Calculated properties

bare Co(0001) surface, reaction C2H5O* → C2H5* + O* at a full inhibitor layer of ethanol (bound by EtOH → C2H5O* + ½ H2; 5.4 per nm²), in-plane cell area 1.47 nm² by rev-vdW-DF2//r²SCAN+rVV10 (remark: r2SCAN+rVV10 missed its lab check on layers' densities and losses; the products may lie far above their lowest places) → reaction energy ΔE, products in the adsorbed state 0.36 eV
a-HfO2 with 6.7 F/nm², reaction [C4H9S]* + Ru(tmm)(CO)3 → [C4H9S]Ru(tmm)(CO)2* + CO (Ru(tmm)(CO)3 = tricarbonyl(trimethylenemethane)ruthenium) at a full inhibitor layer of butanethiol (bound by BuSH + F* → C4H9S* + HF; 4.2 per nm²), less one molecule per cell,, in-plane cell area 1.19 nm² by optB88-vdW//r²SCAN+rVV10 (remark: not checked against measurements; one patch of a glass that a learned potential made; the slab has a lower form) → E(adsorbed products) − E(separated reactants) 0.51 eV
bare Ru(0001) surface, reaction Ru(tmm)(CO)3 → C7H5O3Ru* + H* (by C-H scission; Ru(tmm)(CO)3 = tricarbonyl(trimethylenemethane)ruthenium) at a full inhibitor layer of butanoic acid (bound by nPrCOOH → C4H7O2* + ½ H2; 6.3 per nm²), less one molecule per cell,, in-plane cell area 1.57 nm² by rev-vdW-DF2//r²SCAN+rVV10 (remark: not checked against measurements; the inhibitors move aside, over an unknown barrier) → E(adsorbed products) − E(separated reactants) 1.13 eV
dried a-SiO2 substrate with strained Si exposed at the surface and free OH at 1.4 groups/nm², reaction Mo(PhEt)2 → Mo(PhEt)* + PhEt (with further changes of bonds; Mo(PhEt)2 = bis(ethylbenzene)molybdenum), in-plane cell area 1.45 nm² by optB88-vdW//r²SCAN+rVV10 (remark: not checked against measurements; one patch of a glass that a learned potential made; other bonds change too; the slab has a lower form) → E(adsorbed products) − E(separated reactants) -1.22 eV, overall energy change of reaction from isolated reactants to isolated products -0.32 eV, gaseous product desorption energy 0.90 eV
amorphous MoO3 with 4.1 OH per nm² (a model of molybdenum's native oxide), reaction O-H* + Ru(EtCp)2 → O-Ru(EtCp)* + EtCpH (Ru(EtCp)2 = bis(ethylcyclopentadienyl)ruthenium) at a full inhibitor layer of bis(dimethylamino)dimethylsilane (bound by SiMe2(NMe2)2 + H* → SiC4H12N* + C2H7N; 2.0 per nm²), 1.46 nm² cell by HSE06-D3(BJ)//r²SCAN+rVV10 (remark: not checked against measurements; a spectator ligand has slipped on or left its metal; one patch of a glass that a learned potential made) → E(adsorbed products) − E(separated reactants) 2.29 eV
bare W(110), reaction C6H9* + H2 → BuCCH + H* at a full inhibitor layer of 1-hexyne (bound by BuCCH → C6H9* + ½ H2; 5.4 per nm²), 1.48 nm² cell by rev-vdW-DF2//r²SCAN+rVV10 (remark: r2SCAN+rVV10 missed its lab check on layers' densities and losses) → E(adsorbed products) − E(separated reactants) -1.28 eV, overall energy change of reaction from isolated reactants to isolated products 2.61 eV, annealed-surface reaction energy, separated reactants to separated products 2.39 eV, gaseous product desorption energy 3.89 eV
clean TiN(100), reaction MoCl5 → MoCl4* + Cl* at a full inhibitor layer of octylphosphonic acid (bound by OctPO3H2 → PC8H18O3* + ½ H2; 5.0 per nm²), less one molecule per cell,, in-plane cell area 1.78 nm² by r²SCAN+rVV10 (remark: not checked against measurements; a product has no bond to the surface, and might desorb) → E(adsorbed products) − E(separated reactants) -2.10 eV
OH-terminated a-WO3 (4.1 OH/nm²) as a model for tungsten native oxide, reaction MoCl5 → MoCl4* + Cl* at a full inhibitor layer of acetic acid (bound by AcOH + OH* → C2H3O2* + H2O; 3.4 per nm²), less one molecule per cell,, in-plane cell area 1.46 nm² by r²SCAN+rVV10 (remark: not checked against measurements; one patch of a glass that a learned potential made) → E(adsorbed products) − E(separated reactants) -1.28 eV
AlN(0001) fully covered by NH2 and NH3 in a 3:1 ratio, one per top Al site, reaction N-H* + MoOCl4 → N-MoOCl3* + HCl, in-plane cell area 1.00 nm² by HSE06-D3(BJ)//r²SCAN+rVV10 (remark: not checked against measurements; the polar slab has an unscreened field) → annealed-surface reaction energy, separated reactants to separated products -1.38 eV
Si(110), with one H on each top Si atom, reaction Si-H* + RuCp2 → Si-Ru(C5H5)* + CpH (RuCp2 = bis(cyclopentadienyl)ruthenium), 1.25 nm² cell by HSE06-D3(BJ)//r²SCAN+rVV10 with a ωB97M-V cluster correction (remark: not checked against measurements; other bonds change too) → overall energy change of reaction from isolated reactants to isolated products 1.32 eV
β-Si3N4(0001) with 6.0 OH and 6.0 NH per nm², carrying the product of O-H* + Ru(EtCp)(dmpd) → O-Ru(EtCp)* + Hdmpd, reaction Ru(EtCp)* + H2 → RuH* + EtCpH, in-plane cell area 1.50 nm² by rev-vdW-DF2//r²SCAN+rVV10 (remark: not checked against measurements; a structure isn't fully relaxed; the reference surface relaxed to a lower form; the slab has a lower form) → overall energy change of reaction from isolated reactants to isolated products 3.64 eV, gaseous product desorption energy 3.50 eV
bare Pt(111) surface, reaction Ru(cymene)(chd) → C16H21Ru* + H* (by C-H scission; Ru(cymene)(chd) = (1,3-cyclohexadiene)(p-cymene)ruthenium), in-plane cell area 1.07 nm² by optB88-vdW//r²SCAN+rVV10 (remark: not checked against measurements; its electronic state is in doubt) → E(adsorbed products) − E(separated reactants) -2.27 eV